Simulation summary

crystal & symmetry & case & functional & lowest ω$_{opt}$(Γ) (< 0 if imaginary) [1/cm] \\
\hline
Pd$_{2}$LaCaAs$_{2}$ & P-3m1, #164 & +2.4% uniaxial strain along [11-20] & PET-OMat-S (machine-learned potential) & 61.50 \\